First-principles data

r²SCAN+rVV10 predicts that the (110) surface of ZrPdSn (F-43m) has a surface energy γ of 2.1 J/m^2.
r²SCAN+rVV10 predicts that the rhombohedral Zn3In2Se6 (01-12) surface (R3, No. 146) has a surface energy γ of 0.6 J/m^2.
r²SCAN predicts that the triclinic Sr16Ru15O48 (100) surface (P-1, No. 2) has a surface energy γ of 1.2 J/m^2.
r²SCAN+rVV10 predicts that the orthorhombic Fe5Ni (131) surface (Cmmm, No. 65) has a surface energy γ of 2.7 J/m^2.
r²SCAN+rVV10 predicts that the (201) surface of AuGeTe (P213) (remark: perhaps lowered by a distortion) has a surface energy γ of 0.7 J/m^2.
r²SCAN predicts that the tetragonal CaSc16Al47 (211) surface (I4/mmm, No. 139) (remark: perhaps lowered by a distortion) has a surface energy γ of 1.4 J/m^2.
r²SCAN predicts that the (20-3) surface of MoRh16Pt7 (Cm) has a surface energy γ of 2.5 J/m^2.
r²SCAN gives the tetragonal Fe8Pt (310) surface (I4/mmm, No. 139) a surface energy γ of 2.4 J/m^2.
r²SCAN+rVV10 gives the tetragonal YMnSi (001) surface (P4/nmm, No. 129) (NM calculation) a surface energy γ of 0.9 J/m^2.
r²SCAN predicts that the hexagonal Er3CuAl3Ge2 (21-31) surface (P-62m, No. 189) has a surface energy γ of 1.3 J/m^2.
r²SCAN gives the (102) surface of chalcopyrite BeSiN2 (I-42d) a surface energy γ of 2.9 J/m^2.
r²SCAN gives the tetragonal Co4Ni (121) surface (I4/m, No. 87) a surface energy γ of 2.3 J/m^2.